| compound | system | theory | remark | pseudocubic lattice parameter, shortest axis [Å] | length of the middle pseudocubic axis [Å] | longest edge of the pseudocubic cell [Å] |
|---|---|---|---|---|---|---|
| charge-compensated Be-doped tetragonal Hf$_{0.5}$Zr$_{0.5}$O$_{2}$ (P42/nmc) with Be on 3.12% of cation sites and vacancies on 1.56% of O sites | in-plane cell vectors of the polar phase's (111) plane scaled by -2% biaxial strain, own orientation of lowest energy, one special quasi-random Zr$_{16}$Hf$_{15}$BeO$_{63}$ cell | DFT-LDA | not checked against measurements; the tetragonal cell is distorted, and is tetragonal only on average | 5.022 | 5.033 | 5.113 |
| charge-compensated La-doped tetragonal ZrO$_{2}$ (P42/nmc) with La on 6.25% of cation sites and vacancies on 1.56% of O sites | in-plane cell vectors of the polar phase's (111) plane scaled by -2% biaxial strain, own orientation of lowest energy, one special quasi-random Zr$_{30}$La$_{2}$O$_{63}$ cell | GGA-PBEsol | not checked against measurements | 5.095 | 5.100 | 5.207 |
| tetragonal (P42/nmc) ZrO2 with N on 1.56% of the anion sites and F on 1.56% of the anion sites | unstrained Zr$_{32}$O$_{62}$NF supercell | HSE | not checked against measurements | 5.080 | 5.080 | 5.206 |
| Mg-substituted m-phase ZrO$_{2}$ (P21/c) with a Mg cation fraction of 3.12% and a compensating O-vacancy fraction of 1.56% | in-plane cell vectors of the polar phase's (001) plane scaled by -2% biaxial strain, own orientation of lowest energy, one special quasi-random Zr$_{31}$MgO$_{63}$ cell | r²SCAN+rVV10 | not checked against measurements | 4.957 | 5.156 | 5.377 |